Q: What does r2SCAN+U give for Ba2FeNbO6 (space group P-3m1, #164)?
A: The enthalpy of formation is -2.9 eV/atom.

Task: estimate the r2SCAN result for TiVRhAl (space group F-43m, #216).
Answer: enthalpy of formation -0.8 eV/atom

Task: estimate the r2SCAN result for YV2Ir2 (space group I4/mmm, #139).
Answer: enthalpy of formation -0.7 eV/atom

Q: What does r2SCAN give for ScHfTi (space group Cmcm, #63)?
A: The enthalpy of formation is 0.0 eV/atom.

Q: What does r2SCAN give for PdAuF5 (space group C2/c, #15)?
A: The enthalpy of formation is -1.2 eV/atom.

Task: estimate the r2SCAN+rVV10 result for SrCa3Br8 (space group R-3m, #166).
Answer: enthalpy of formation -2.3 eV/atom

Q: What does r2SCAN+rVV10 give for K3TaSe4 (space group Pnma)?
A: The enthalpy of formation is -1.3 eV/atom.

Task: estimate the r2SCAN result for Sc2RhZn3 (space group R-3m, #166).
Answer: enthalpy of formation -0.6 eV/atom

Task: estimate the r2SCAN+rVV10 result for Nb3VTe8 (space group R-3m, #166).
Answer: enthalpy of formation -0.5 eV/atom

Q: What does r2SCAN+rVV10 give for C4H4CdN10 (space group Pbcn, #60)?
A: The enthalpy of formation is 0.0 eV/atom.

Task: estimate the r2SCAN result for GaTaO4 (space group I41md).
Answer: enthalpy of formation -2.6 eV/atom

Q: What does r2SCAN give for CrCoIr2 (space group Amm2)?
A: The enthalpy of formation is -0.1 eV/atom.

Q: What does r2SCAN give for NbMnNi2 (space group P4/mmm, #123)?
A: The enthalpy of formation is -0.2 eV/atom.

Q: What does r2SCAN give for Na2Al(CO3)(PO4) (space group P2_1/m, #11)?
A: The enthalpy of formation is -2.4 eV/atom.

Task: estimate the r2SCAN+U result for Rb3ZnMn2F9 (space group P-3m1).
Answer: enthalpy of formation -3.0 eV/atom

Task: estimate the r2SCAN+U result for SrLaCuOsO6 (space group P1, #1).
Answer: enthalpy of formation -2.3 eV/atom